Calculated properties

According to r2SCAN-D4//ωB97X-D3(BJ), the gas-phase insertion WH2Cp2 + GeH2 → WH(GeH3)Cp2 (remark: the same calculation in ωB97M-V missed its lab check on activation energies) has a Δ‡H at 298 K (singlet PES, referenced to separated reactants) of -64.0 kJ mol⁻¹.
At the PBE0-D3(BJ)/SMD//B3LYP-D4 level, the aqueous cleavage of the Si-N bond of SiF3-NHSi(NH2)3 (a cluster model of silicon nitride) by OH⁻ (3 further explicit waters, etchant at 1 mol/L, associative path) (remark: this method missed its lab check; the change with temperature is unreliable; ωB97M-V's Si-N barriers are far below those from measured etch rates) shows a log10 of the per-bond transition state theory rate in s⁻¹ at 80 °C in 1 M etchant of 4.8.
According to PBE0-D3(BJ)/SMD//B3LYP-D4, H3O⁺-assisted cleavage of the Zr–N bond in ZrF3-NH2 (a model cluster for the oxidized zirconium nitride surface) by HF in water (microsolvated by 3 additional H2O, c(preassociated etchant) = 1 mol/L, entering ligand first adds to the metal center) (remark: this method missed its lab check; includes the metal's uptake of water; the metal may hold too few waters) has a complexation free energy at 25 °C (reactant complex minus separated reactants) of -137.0 kJ mol⁻¹, an activation free energy ΔG‡ from the isolated reactants to TS1 at 25 °C (H transfer with formation of the Zr-F bond) of -115.0 kJ mol⁻¹, a Gibbs free energy of the intermediate (bond intact, new non-water ligand on the metal) relative to the separated reactants at 25 °C of -158.7 kJ mol⁻¹, a ΔG_TS2 (Zr-N breaking + H transfer, T = 25 °C, relative to the free reactants) of -101.2 kJ mol⁻¹ and a free energy of the product complex with respect to the isolated reactants at 25 °C of -204.6 kJ mol⁻¹.
At the r²SCAN level, Zn migration by the interstitial mechanism in W [Pm-3n] (remark: this method missed its lab check) shows a highest transition-state energy, with the substitutional dopant as the zero of energy of 6.09 eV.
According to RPBE//r2SCAN+rVV10, the etch step *Hf + *OH + HF(g) + NH3(g) → *Hf-F + H2O(g) + NH3(g) (HF turning OH into H2O, with NH3 as the proton's relay) on amorphous HfO2 with a surface OH concentration of 6.7 × 10¹⁴ cm⁻² (1.19 nm² supercell) (remark: not checked against measurements; one patch of a glass that a learned potential made) has a pre-reaction coadsorption energy of both molecules, negative when bound of -0.77 eV, a reaction energy from the separated reactants to the separated products of -0.10 eV and a reaction energy from the separated reactants to the separated products, at the best site found of -0.79 eV.
At the r2SCAN+rVV10 level, antipolar orthorhombic (Pbca) Hf0.5Zr0.5O2 with Ba on 6.25% of the cation sites and compensating vacancies on 3.12% of the O sites (clamped to the polar phase's (001) plane at +2% biaxial strain, in its own lowest orientation, one quasi-random Hf15Zr15Ba2O62 cell) (remark: not checked against measurements) shows a calculated E_g (counting any defect levels) of 4.3 eV.
At the r2SCAN on r2SCAN+rVV10 geometries level, a surface Pt atom (bonded to 9 Pt, and to Cl of the adsorbate; level with the adsorbate-free surface's top heavy atom; one of 3 alike) beside the adsorbed product of the step TiCl4 → TiCl3* + Cl* on clean Pt(111) (at a coverage of 0.94/nm²) (remark: the program warned about the relaxation's electronic state; the product may have lower forms) shows a Bader charge on Pt in the ground state of 0.05 e, a net Bader charge of the core-ionized platinum atom, core-hole charge included of 0.09 e and an initial-state Pt 4f7/2 CLS range over like atoms (max − min) of 0.08 eV.
At the r2SCAN molecular dynamics level, one impact of a neutral 25 eV Ar atom on clean α-Al2O3(0001) surface (incident along the normal, aimed at a point 0.1 Å from the highest Al atom, on a line that passes 0.10 Å from Al at the top and 1.61 Å from O 0.1 Å below the top, slab at 0 K, depths below the host's highest atom, negative above it) (remark: one trajectory, not a mean) shows a slab kinetic energy at 1.2 fs of 0.00 eV, a slab kinetic energy at 7.1 fs of 0.00 eV, a slab kinetic energy at 13 fs of 0.00 eV, a slab kinetic energy at 18.9 fs of 0.02 eV, a slab kinetic energy at 26.3 fs of 7.19 eV and a slab kinetic energy at 65.4 fs of 9.99 eV.
At the r²SCAN level, interstitial palladium (Pd_i) diffusion in 3C-silicon carbide (path: the lowest for long-range travel, charge +1) (remark: not checked against measurements) shows a lowest principal value of the migration dipole tensor, P_saddle − ⟨P_ground⟩ with the ground state averaged over its orientations (positive when it dilates the lattice) of -8.3 eV, a middle eigenvalue of ΔP = P_saddle − ⟨P_ground state⟩, with ⟨ ⟩ the average over orientations (positive for lattice expansion) of -4.2 eV and a largest principal value of the saddle-point elastic dipole tensor relative to the orientationally averaged ground-state dipole tensor (positive for lattice expansion) of 14.7 eV.
According to HSE, substitutional N on an O site with added H near the amorphous Al2O3/amorphous InGaZnO4 interface (depth in a-InGaZnO4 = 0.2 Å, relative to interface 1) (remark: one site in one model) has a net spin magnetic moment in charge state +2 of 0.00 Bohr magnetons.
At the r²SCAN level, a Ga atom (bonded to 5 O at 1.81 to 2.13 Å) in amorphous gallium-zinc oxide (5:1 Ga:Zn) (quenched structure 4, no defects) (remark: such values missed their lab check; a learned potential made the glass) shows a nuclear quadrupole coupling constant C_Q of ⁷¹Ga of 19.8 MHz and an EFG asymmetry parameter η of 0.45.
At the HSE level, Ti on Al's site next to Zr on Al's site in wurtzite AlN [P63mc] (charge -1, spin 1/2, about Cs symmetry, nucleus: N with 2 Al at 1.80 Å, 1 Ti at 2.05 Å and 1 Zr at 2.09 Å, 2.09 Å from the atom with the most spin) (remark: the ground state is unsure) shows a ¹⁴N A-tensor eigenvalue of smallest magnitude of 0.15 MHz, a ¹⁴N HFC principal value A_ii (second largest in magnitude) of -3.01 MHz, a largest-magnitude principal value of the ¹⁴N hyperfine tensor of -3.88 MHz and a core-polarization contribution to the ¹⁴N isotropic hyperfine coupling constant of -0.32 MHz.
At the harmonic transition-state theory on optB88-vdW//rev-vdW-DF2 level, AlH2* + CuCl* → AlH2Cl* + Cu* on Al/Cu-terminated θ-CuAl2(101) (remark: the same calculation in rev-vdW-DF2 missed its lab check on barriers) shows a common logarithm of the rate constant of the forward reaction in s⁻¹ per site, at 200 °C and unit coverages of 10.2, a common logarithm of the rate constant of the forward reaction in s⁻¹ per site, at 300 °C and unit coverages of 10.6, a common logarithm of the rate constant of the forward reaction in s⁻¹ per site, at 400 °C and unit coverages of 10.8 and a log10(k_rev/s⁻¹) at 300 °C, per site at unit coverages of 8.8.
At the r2SCAN+rVV10 level, antipolar orthorhombic (Pbca) Hf0.5Zr0.5O2 with La on 6.25% of cation sites, compensating vacancies on 1.56% and uncompensated vacancies on 3.12% of O sites (σ = 0, single SQS configuration, Hf15Zr15La2O61) shows a cell volume normalized per cation site of 33.70 Å3.
At the rev-vdW-DF2//r2SCAN+rVV10 level, the reaction Br(g) → Br(surface) on ZrN (100) surface, bare before adsorption, with 14.3 × 10¹⁴ Br atoms/cm² adsorbed (0.84 nm² supercell) (remark: not checked against measurements; a rebuilt layer, which a real surface needn't reach; its electronic state is in doubt) shows a coverage-averaged reaction energy, 0 → this coverage of -2.93 eV.
According to ωB97X-D3(BJ), the insertion channel of the gas-phase SiF2 + CoCl2 reaction leading to Co(SiClF2)Cl (remark: a ground state's spin is unsure) has a Co–Cl distance in the product (broken bond) of 3.67 Å, a Co–Cl Mayer bond order in the product (broken bond) of 0.04, a new Co–Si bond length in the product of 2.40 Å, a Co–Si Mayer bond order in the product (new bond) of 0.94, a new Si–Cl bond length in the product of 2.05 Å and a Si–Cl Mayer bond order in the product (new bond) of 1.17.
At the HSE level, an O vacancy near the interface of Al2SiO5 on GaN(0001) (2.5 Å into the amorphous Al2SiO5 from interface 2, the N face, (000-1), of GaN against Al2SiO5, at a site bonded to 1 Al + 1 Si, Fermi level at the VBM of GaN, against O2 molecules) (remark: one site in one model; a nearby site is lower; a lower state of another sort isn't counted; not converged with the cell's size; a lower structure may be missing; not checked against measurements) shows a formation energy, charge state +2 of 0.54 eV.
According to r²SCAN, disilicon dinitride oxide [Cmc2_1] (sinoite structure (c < b < a), shear system (100)[001], all other stresses zero) has a Cauchy shear stress τ under 21% shear deformation of 13.7 GPa, a Cauchy shear stress τ under 24.5% shear deformation of 15.9 GPa, a Cauchy shear stress τ under 28% shear deformation of 17.9 GPa, a Cauchy shear stress τ under 31.5% shear deformation of 19.1 GPa, a Cauchy shear stress τ under 32.4% shear deformation of 19.2 GPa and a Cauchy shear stress τ under 33.2% shear deformation of 19.2 GPa.
According to r²SCAN, an In atom (bonded to 6 O; 3.75 Å from the defect) at an O vacancy (charge +2; the missing O was bonded to 3 In; nearest metals In at 2.3 Å, In at 2.7 Å, In at 2.8 Å, Zn at 2.9 Å and Zn at 3.0 Å) in amorphous In-Zn oxide (In:Zn = 2:1) (remark: not checked against measurements; a learned potential made the glass; includes a lasting rearrangement of the glass; without the cell's charged background, about 0.2 eV higher per unit of positive charge; with the core hole its sign may differ) has an In 1s BE shift (initial state only) vs. mean In BE of the defect-free film of -0.20 eV and a defect-induced initial-state shift in the In 1s binding energy of the same atom of 0.14 eV.
According to ωB97M-V//ωB97X-D3(BJ), the gas-phase protolysis Pt(MeCp)(CH3)I2 + HI → Pt(MeCp)I3 + CH4 (remark: this method missed its lab check on activation energies) has a Δ‡H at 298 K (singlet PES, referenced to separated reactants) of 136.7 kJ mol⁻¹.
At the level of a mean-field microkinetic model on RPBE//rev-vdW-DF2 (worse than guessing on published processes), thermal ALD of Ni2Al3 on Al-terminated Ni2Al3(10-11) from Ni(Me-amd)2, then AlH3(N(CH3)3) (doses: 10 Pa for 2 s then 100 Pa for 10 s, with 5 s purges, Me-amd: N,N'-dimethylacetamidinate) (remark: this model missed its lab check; growth from the precursor alone may be false; the precursor already loosens a ligand as it lands; the model has no sink for the precursor's carbon, so any that stays limits growth; saturation is unsure, as dense layers rebuild the surface; no growth of Ni2Al3, with solid AlN favoured; that may be false, as this functional puts deposition too far uphill; the co-reactant alone keeps depositing its own metal; a gap in growth may be false, as a full layer can jam in the model) shows a net Al atom uptake per ALD cycle at 100 °C of 0.58 atoms/nm² and a net Ni atom uptake per ALD cycle at 100 °C of 0.0074 atoms/nm².
At the r2SCAN ΔSCF on r2SCAN+rVV10 geometries level, an F atom (in F4S, which has no bond to the surface; bonded to S; accepting an H bond from O; one of 2 alike) of reacted SF6 (split into F4S (with no bond to the surface) and 2 × F (on Si)) on Si0.5Ge0.5(100) surface with OH bound to the Si atom and H to the Ge atom of each dimer, on alternating sides of the row (at a coverage of 0.82/nm²) (remark: not checked against measurements; one random arrangement of the alloy; other products may be lower; less sure, as electrons probably drifted into a level that the hole pulls down) shows a F 1s XPS chemical shift referenced to the F atom bonded to S in the free SF6 molecule of -4.87 eV and a F 1s BE shift due to final-state effects, referenced to F bound to S in SF6 vapor of -2.72 eV.
At the r2SCAN+rVV10 level, a Cl atom (in AlCl2; bonded to Al; one of 2 alike) of reacted AlMeCl2 (split into AlCl2 (on Co) and CH3 (on Si)) on pristine CoSi2(111) terminated by a complete Si–Co–Si triple layer (at a coverage of 0.91/nm²) (remark: other products may be lower) shows a Cl–Al bond length of 2.11 Å and a z − z(top heavy atom of the adsorbate-free surface) of 3.1 Å.
According to BEEF-vdW on rev-vdW-DF2 geometries, an ordered monolayer of the alcohol C10H5F17O (R-OH → RO* + ½ H2, R = 1H,1H,2H,2H-perfluorodecyl) on clean Cu(100) (remark: not checked against measurements; a small difference, which magnifies errors) has a ΔE per added molecule (2.25 → 2.63 molecules/nm², ΔE < 0 favorable) of -0.9 eV and a ΔE per added molecule (2.63 → 3.16 molecules/nm², ΔE < 0 favorable) of -1.1 eV.